| formula | symmetry | method | volume [Å³/atom] |
|---|---|---|---|
| trigonal Sc₃O₄ | P321, #150 | DFT-r2SCAN | 12.0 |
| monoclinic PtZrIrS₅ | Pm, #6 | r2SCAN+rVV10 | 19.6 |